DFT results

Crystal  Space group  System  Functional  Remark  Result
Al4Ni3  No. 230  -  RPBE//rev-vdW-DF2  not checked against measurements  harmonic free energy of formation at 200 °C -0.590 eV/atom; harmonic free energy of formation at 300 °C -0.587 eV/atom; harmonic free energy of formation at 400 °C -0.583 eV/atom
gaseous TaMe  -  name: methyltantalum  binary-encounter-Bethe (BEB) theory on Hartree-Fock orbitals with an ωB97M-V threshold  not checked against measurements; Hartree-Fock's electronic state may differ from DFT's  electron-impact ionization rate coefficient (Maxwellian electrons, kT = 2 eV) 1.3e-15 m³/s; electron-impact ionization rate coefficient (Maxwellian electrons, kT = 3 eV) 6.2e-15 m³/s; electron-impact ionization rate coefficient (Maxwellian electrons, kT = 5 eV) 2.6e-14 m³/s; electron-impact ionization rate coefficient (Maxwellian electrons, kT = 10 eV) 9.3e-14 m³/s
hydroxylated α-cristobalite SiO2(101) (single silanols, 4.9 OH/nm²)  -  reaction O-SiHCl2* + H → O-SiCl2* + H2 (hydrogen abstraction by a radical; following O-H* + SiHCl3 → O-SiHCl2* + HCl; the grafted Si is bonded to one O of the surface), lateral cell size 1.63 nm²  HSE06-D3(BJ)//r2SCAN+rVV10  not checked against measurements  activation barrier (from the adsorbed state) 0.10 eV; transition-state energy (relative to the separated reactants) 0.09 eV; reverse barrier (from the adsorbed products) 0.67 eV; overall barrier (largest rise from any state to a later one, desorption included) 0.10 eV
added Sn atom in a-SiN:H (H content 20 at.%)  -  average of the lowest-energy sites of the cells  r2SCAN+rVV10 on r2SCAN geometries  not checked against measurements; the glass is a bond-switching model; the guest binds to a flaw of the glass in some cells  transition level above valence band (+2/0) 1.48 eV
unmodified β-Si3N4(0001) surface  -  etch step *NH2 + *NH → *N + NH3(g) (NH3 forming from NH2 and a neighbouring NH; once the site has reacted with 3 HCl), A = 1.50 nm² per surface cell  HSE06-D3(BJ)//r2SCAN+rVV10  not checked against measurements; the surface is metastable, as it has a lower form  desorption energy of the gaseous product 2.22 eV
bare (110)-oriented molybdenum surface  -  ordered monolayer of the amine C12H27N (R-NH2 → RNH2*, R = dodecyl), surface density 4.77 molecules per nm², 1 in each cell  r2SCAN+rVV10 on rev-vdW-DF2 geometries  this kind of calculation missed its lab check; such changes were mostly too negative  change in work function on coating -2.85 eV
bare W(110)  -  reaction HfCl4 → HfCl3* + Cl* at a full inhibitor layer of hexafluoroacetylacetone (enol) (bound by Hhfac → C5HO2F6* + ½ H2; 2.0 per nm²), 1.48 nm² cell, gas at 10 Pa  transition-state theory on rev-vdW-DF2//r2SCAN+rVV10  not checked against measurements; an unconfirmed saddle; with estimated vibrations  log10 of the reverse rate constant in s⁻¹ (250 °C) 11.4; log10 of the forward rate per site in s⁻¹, ignoring the reverse reaction (250 °C) 4.1
amorphous InGaZnO4 of low density (5.24 g/cm³)  -  O atom (bonded to 1 In and 2 Ga at 1.79 to 2.21 Å), defect-free, quenched sample 2  r2SCAN  such values missed their lab check; a learned potential made the glass; the sign means little, as η is near 1  quadrupole coupling C_Q of ¹⁷O 4.28 MHz; field-gradient asymmetry η 0.92
HZO (HfZrO4)  No. 7  N_O–V_O pair, polar orthorhombic phase, Hf and Zr in alternate (001) planes, charge 0, spin 1/2, on the O site with 1 Hf and 2 Zr at a mean 2.11 Å and the O site with 2 Hf and 2 Zr at a mean 2.19 Å, about C1 symmetry, nucleus: N with 2 Zr at 2.07 to 2.23 Å and 2 Hf at 2.13 to 2.15 Å, part of the defect, 4.47 Å from the atom with the most spin  HSE06  the sign means little, as η is near 1  quadrupole coupling eQVzz/h of ¹⁴N -0.67 MHz; field-gradient asymmetry η 0.98
gas-phase dissociative electron attachment e⁻ + In(CH2Ph)Cl2 → InCl2 + CH2Ph⁻  -  -  r2SCAN-D4//ωB97X-D3(BJ)  not checked against measurements  thermochemical threshold energy at 0 K 1.08 eV
dissociation of adsorbed HN(CH3)2 into N(CH3)2* and H* on Si-terminated C54 TiSi2(111)  -  -  harmonic transition-state theory on r2SCAN+rVV10//rev-vdW-DF2  the same calculation in rev-vdW-DF2 missed its lab check on barriers  log10 of the forward rate constant in s⁻¹ (200 °C) 4.2; log10 of the forward rate constant in s⁻¹ (300 °C) 5.7; log10 of the forward rate constant in s⁻¹ (400 °C) 6.7; log10 of the backward rate constant in s⁻¹ (300 °C, per site at unit coverages) 3.2; log10 of the reaction probability per collision from the gas (300 °C) -2.7
gas-phase dissociative ionization e⁻ + ZrCp2Cl2 → ZrCpCl2 + Cp⁺ + 2 e⁻  -  -  PBE0-D3(BJ)//ωB97X-D3(BJ)  not checked against measurements  thermochemical threshold energy at 0 K 11.91 eV
interstitial hydrogen near the interface between amorphous HfO2 and the underlying amorphous SiO2  -  2.1 Å deep in amorphous SiO2 measured from interface 1, site bonded to 1 O for charge +1 and to 1 Hf + 1 Si for charge -1, Fermi level at the VBM of amorphous HfO2, H2 molecules as reservoir  HSE06  one site in one model; not checked against measurements  formation energy (charge +1) -3.26 eV
regular In-O bond near the interface between a-Al2O3 and the bixbyite-structure In2O3(001) beneath it  -  0.3 Å into the amorphous Al2O3 from interface 1, total charge 0, reaction: In-O + H2 → In-H + H-O  RPBE + transition-state theory with a kT/h prefactor  one path at one site in one model; the bonds that change differ from those named; the products have a lower arrangement; not checked against measurements  log10 of the zero-point-corrected reverse rate per second (at 125 °C) 5.8; log10 of the zero-point-corrected reverse rate per second (at 400 °C) 8.9
the reaction SiICH3* → SiCH3* + I* on Si-terminated PtSi(011) (axes b < a < c)  -  -  harmonic transition-state theory on rev-vdW-DF2  this method missed its lab check on barriers  log10 of the forward rate constant in s⁻¹ (200 °C) 11.1; log10 of the forward rate constant in s⁻¹ (300 °C) 11.4; log10 of the forward rate constant in s⁻¹ (400 °C) 11.5; log10 of the backward rate constant in s⁻¹ (300 °C, per site at unit coverages) 7.7
TiN(001)/m-ZrO2(010)/TiN(001) stack with 5.5 extra O atoms per nm²  -  Ti atom (bonded to 5 N at 1.96 to 2.16 Å and 1 O at 2.16 Å; bonded to the added O; 2.2 Å into the electrode from the electrode's outer plane) at O on N's site (4.3 Å into the electrode from the electrode's outer plane) in a stack  PBEsol ΔSCF on r2SCAN geometries  atoms' shifts narrowly missed their lab check; one small model of the interface  core-level Ti 2p binding-energy shift (relative to the same atom without the defect) 0.09 eV; initial-state part of the Ti 2p shift (relative to the same atom without the defect) 0.19 eV; final-state (screening) part of the Ti 2p shift (relative to the same atom without the defect) -0.10 eV
substrate-free alpha-Ga2O3 film (R-3c corundum) with (01-12) orientation and 4 layers of cations  -  indexing cell: 5.0 × 5.0 × 13.4 Å, adsorbates: none  one-shot HSE06 on r2SCAN+rVV10 orbitals and geometries  this method missed its lab check; the k-mesh can miss a band edge  ionisation energy (from the bulk band edge, mean of both faces) 7.98 eV
amorphous gallium-zinc oxide (1:1 Ga:Zn)  -  Zn atom (bonded to 4 O at 1.91 to 2.02 Å), defect-free, melt-quenched sample 2  r2SCAN  such values missed their lab check; a learned potential made the glass  quadrupole coupling C_Q of ⁶⁷Zn 20.7 MHz; field-gradient asymmetry η 0.49
solution-phase ionization [Si(C2H4NO2)(OH)4]⁻ + H2O ⇄ [Si(C2H4NO2)(OH)5]²⁻ + H⁺ (solvent: water)  -  ligand, in any protonation state: glycinate  r2SCAN-D4/SMD//B3LYP-D4 with no outer waters and a literature proton hydration energy  the same calculation in ωB97M-V/SMD missed its lab check; the method's mean absolute error on like measurements is 4.0 log units  pKa at 25 °C 23.7
Si(100)-(2×1), with one H on each dimer atom  -  trimethoxy(propyl)silane adsorbed, 1.18 nm² cell  optB88-vdW//r2SCAN+rVV10  not checked against measurements  molecular adsorption energy (negative if bound) -0.71 eV
V_O defect in the interface region of a-SiO2 on a-InGaZnO4  -  z = 2.2 Å into amorphous InGaZnO4, with z = 0 at interface 2  HSE06  one site in one model; a metastable level; the glass itself may hold the carrier; this method missed its lab check  transition level above valence band of amorphous InGaZnO4 (+1/0) 2.10 eV
CoCl(ads) on (Co,Si)-terminated CoSi(100) (Si precoverage = 15.4 atoms/nm²)  -  lateral cell area: 1.56 nm²  RPBE//rev-vdW-DF2  the same calculation in rev-vdW-DF2 missed its lab check on clean surfaces; the surface itself rearranges; the layer rearranges into a higher form than its reference, and a lower one may exist; an adsorbed state may be short-lived; the layer is metastable  formation energy (against Co(s), HCl(g) and H2(g)) -0.89 eV
bare (100)-oriented copper surface  -  ordered monolayer of the thiol C10H5F17S (R-SH → RS* + ½ H2, R = 1H,1H,2H,2H-perfluorodecyl), surface density 2.25 molecules per nm², 1 in each cell  optB88-vdW on rev-vdW-DF2 geometries  this kind of calculation missed its lab check; without the metal adatoms that real thiolates bind; such changes were mostly too negative; noisy by about 0.05 eV  change in work function on coating -0.85 eV
B1 BaO  -  stress-free, space group Fm-3m  r2SCAN+rVV10  not checked against measurements  shortest pseudocubic lattice constant 5.521 Å; middle pseudocubic lattice constant 5.521 Å; longest pseudocubic lattice constant 5.521 Å; volume per formula unit 42.08 Å³; largest displacement from an ideal site 0.00 Å